[r2SCAN] BiRh4Sn3 (Pm, No. 6): nearest neighbours (Rh–Sn) = 2.64 Å, nearest neighbours (Rh–Bi) = 2.69 Å
[r2SCAN] Ga6Pt4Y (P-6m2, No. 187): nearest neighbours (Pt–Ga) = 2.53 Å, nearest neighbours (Y–Ga) = 3.17 Å
[r2SCAN] Li4InF7 (F-43m): nearest neighbours (Li–F) = 1.82 Å, nearest neighbours (In–F) = 2.09 Å
[r2SCAN+rVV10] C12H15ClN2OS (P-1, No. 2): nearest neighbours (C–S) = 1.76 Å
[r2SCAN+rVV10] CaEuBr4 (P2/m): nearest neighbours (Ca–Br) = 2.89 Å, nearest neighbours (Eu–Br) = 3.00 Å
[r2SCAN+rVV10] struvite-type KMgAsO4·6H2O: nearest neighbours (H–O) = 0.97 Å, nearest neighbours (As–O) = 1.69 Å, nearest neighbours (Mg–O) = 2.06 Å, nearest neighbours (K–O) = 2.80 Å
[r2SCAN] AuInNd (P-62m, No. 189): nearest neighbours (Au–In) = 2.86 Å, nearest neighbours (Nd–Au) = 3.14 Å
[r2SCAN] FePd3Pt2 (P21/m): nearest neighbours (Fe–Pt) = 2.66 Å, nearest neighbours (Fe–Pd) = 2.68 Å, nearest neighbours (Pd–Pd) = 2.68 Å
[r2SCAN] Cu4Y11Zn9 (Cmmm, No. 65): nearest neighbours (Y–Cu) = 2.78 Å, nearest neighbours (Zn–Zn) = 2.83 Å, nearest neighbours (Cu–Zn) = 2.88 Å, nearest neighbours (Y–Zn) = 3.05 Å
[r2SCAN] Ag2CuLa3 (P4/mmm, No. 123): nearest neighbours (La–Cu) = 3.17 Å, nearest neighbours (La–Ag) = 3.29 Å
[r2SCAN] Ca2Pt4Ga3Sb (P-4m2): nearest neighbours (Pt–Ga) = 2.45 Å, nearest neighbours (Pt–Sb) = 2.62 Å, nearest neighbours (Ca–Pt) = 3.29 Å
[r2SCAN] Ag2Au4Zn5 (C2/m, No. 12): nearest neighbours (Au–Zn) = 2.55 Å, nearest neighbours (Ag–Zn) = 2.73 Å
[r2SCAN] TiCoRuGa (F-43m): nearest neighbours (Co–Ga) = 2.56 Å, nearest neighbours (Ti–Co) = 2.56 Å, nearest neighbours (Ti–Ru) = 2.56 Å
[r2SCAN] YScAgIn (F-43m): nearest neighbours (Sc–In) = 3.12 Å, nearest neighbours (Y–Ag) = 3.12 Å
[r2SCAN+rVV10] Cl6CsCuI2 (P-1, No. 2): nearest neighbours (Cu–Cl) = 2.18 Å, nearest neighbours (I–Cl) = 2.43 Å, nearest neighbours (Cs–Cl) = 3.48 Å
[r2SCAN+U] Cl6Fe2Sn (C2/m, No. 12): nearest neighbours (Fe–Cl) = 2.47 Å, nearest neighbours (Sn–Cl) = 2.86 Å